| Crystal | Space group | Case | Functional | Remark | Result |
|---|---|---|---|---|---|
| Ni2Pd2Cu | Cmcm | - | r2SCAN meta-GGA | - | transverse acoustic velocity v_T in polycrystalline form 2.059 km s⁻¹; Debye temperature from elastic wave velocities 297.8 K |
| GaAgScLa (110) | F-43m, No. 216 | 12.6 Å thick | HISS | - | theoretical E_gap 0.00 eV |
| lithium hydroselenide (LiHSe) | Cc, No. 9 | neutral H vacancy, 72-atom supercell | DFT (PBEsol) | - | theoretical widest band gap in the vicinity of the Fermi level 2.524 eV; theoretical ε(lowest unoccupied) − ε(highest occupied) 0.037 eV |
| ScYSe2 | Cm, No. 8 | - | DFT (PBEsol) | - | N(E) within ~0.4 eV of E_F 0.451 states/eV per atom; Voigt–Reuss–Hill shear modulus 50.72 GPa; aggregate Young's modulus Y (VRH) 127.5 GPa; VRH Poisson's ratio 0.257; longitudinal sound speed in the polycrystalline material 5.244 km s⁻¹; transverse acoustic velocity v_T in polycrystalline form 2.998 km s⁻¹ |
| Hf3Zr2Se10 | - | neutral Hf-on-Zr antisite in a sheet, 30-atom cell | HSEsol | - | VBM depth below vacuum 6.04 eV |
| YRu4P2 | P42/mnm | Os substituting for Ru, 1 in 16 | r2SCAN meta-GGA | - | N(E) within ~0.4 eV of E_F 0.711 states/eV per atom |
| AlCuPd2 | Pmmm, No. 47 | - | HSEsol | - | N(E) within ~0.4 eV of E_F 0.224 states/eV per atom |
| In2Te3 | R-3c | (0001) surface, 10.0 Å film | HSE03 | doubtful: this k-mesh is coarse for a metal | EA 5.26 eV |